DFT results

Within DFT (r2SCAN), Se on the Te site (SeTe) (site 3 of 3) in a sheet of ordered HfTe$_{1.5}$S$_{1.5}$ (biaxial ε$_{∥}$ = +1%, doping level 1 in 12) (remark: doubtful: it includes the strain energy of another functional's geometry) is found to have a substitution energy E$_{sub}$ of -0.57 eV.

Pb on the Ga site (PbGa) in AsGaIn$_{2}$P$_{2}$ (space group #156) (1 of 4 replaced) was studied in DFT-PBE (remark: doubtful: it includes the strain energy of another functional's geometry), where its substitution energy E$_{sub}$ equals 1.40 eV.

Pb on the Al site (PbAl) (next to 4 Al, 5 Ta and 3 Ti) in Al$_{2}$TaTi (space group #12) (1 of 18 replaced) was studied in optB88-vdW (remark: doubtful: it includes the strain energy of another functional's geometry), where its substitution energy E$_{sub}$ equals 2.35 eV.

Within PET-OMat-S (machine-learned potential), Ga on the Si site (GaSi) (next to 2 Si and 2 Sn) in ordered Sn$_{0.25}$Si$_{0.75}$ (space group #115) (1 of 24 replaced) is found to have a substitution energy E$_{sub}$ of 0.04 eV.

Within DFT (r2SCAN), N substituting for C in Si9C (space group R3m) (1 in 4) is found to have a substitution energy E$_{sub}$ of -1.65 eV.

Ge on the Si site (GeSi) (site 1 of 2) in Ni$_{16}$Si$_{7}$Ta$_{6}$ G phase (1 of 7 replaced) was studied in DFT-PBE (remark: doubtful: it includes the strain energy of another functional's geometry), where its substitution energy E$_{sub}$ equals 1.28 eV.

W on the Nb site (WNb) in yttrium orthoniobate (space group #13) (1 of 4 replaced) was studied in DFT (LDA) (remark: doubtful: it includes the strain energy of another functional's geometry), where its substitution energy E$_{sub}$ equals 2.62 eV.

As on the S site (AsS) (site 3 of 4) in ordered W$_{0.25}$Mo$_{0.75}$S$_{2}$ (space group #25) (1 of 16 replaced) was studied in DFT-PBE (remark: doubtful: it includes the strain energy of another functional's geometry), where its substitution energy E$_{sub}$ equals 2.02 eV.

Within PET-OMat-S (machine-learned potential), In substituting for Zn (next to 1 S and 3 Se) in Zn2SSe (space group P3m1) (1 in 18) is found to have a substitution energy E$_{sub}$ of 1.13 eV.

Zr substituting for Sn in SnPtSe4 (space group P2/m) (1 in 4) was studied in optB88-vdW, where its substitution energy E$_{sub}$ equals -2.53 eV.

Sb substituting for Si (site 2 of 2) in SnSiGe2 (space group R3m) (1 in 8) was studied in PET-MAD-S 1.6 (machine-learned potential), where its substitution energy E$_{sub}$ equals 0.35 eV.

Within MACE-MPA-0 (machine-learned potential), Br on the Cl site (BrCl) in ClSbSn$_{2}$ (space group #166) (1 of 7 replaced) is found to have a substitution energy E$_{sub}$ of 0.18 eV.